When TaHfS3Se in P3m1 is calculated with rVV10, the formation enthalpy is -1.30 eV atom⁻¹.
When Sn3NbS2Se3 in P3m1 is calculated with r²SCAN (remark: doubtful: it includes the strain energy of another functional's geometry), the formation enthalpy is -0.39 eV atom⁻¹.
When orthorhombic ordered WSe₁.₅Te₀.₅ in Imm2, #44 is calculated with rVV10, the formation enthalpy is -0.32 eV atom⁻¹.
We ran LDA on tetragonal ordered Mg₀.₅Cd₀.₅Te in I4̄2d, #122 and found that its formation enthalpy is -0.60 eV atom⁻¹.
We ran LDA on cubic Li₂NaP in Fm3̄m, #225 (remark: doubtful: it includes the strain energy of another functional's geometry) and found that its formation enthalpy is -0.60 eV atom⁻¹.
We ran AM05 on La3Y3Zn3AlGa2 in Imm2 (remark: doubtful: it includes the strain energy of another functional's geometry) and found that its formation enthalpy is -0.37 eV atom⁻¹.
When Y2Ti3MnAl4C2 in Fmmm is calculated with r²SCAN (remark: not the ground state), the formation enthalpy is -0.44 eV atom⁻¹.
We ran r²SCAN on orthorhombic CuW in Pmmn, #59 and found that its formation enthalpy is 0.36 eV atom⁻¹.
When MgRh2Al in P4/mmm is calculated with GGA-PBEsol, the formation enthalpy is -0.81 eV atom⁻¹.
We ran GGA-PBEsol on MgPd2Sn in Fm-3m and found that its formation enthalpy is -0.70 eV atom⁻¹.
We ran MACE-MPA-0+D3(BJ) (machine-learned potential) on trigonal RuSrTeO₆ in P312, #149 and found that its formation enthalpy is -1.76 eV atom⁻¹.
We ran r²SCAN on RbSbTe2 in R3m and found that its formation enthalpy is -0.60 eV atom⁻¹.